Formula & Space group & System & Method & Work function Φ [eV] \\
\hline
Pd3In & Pmmn & (100) surface, 4.6 Å film & GGA-PBEsol & 4.89 \\
Hf$_{2}$AlN & R$\bar{3}$m, #166 & (11$\bar{2}$0) facet, 7.9 Å thick layer & SOGGA & 3.40 \\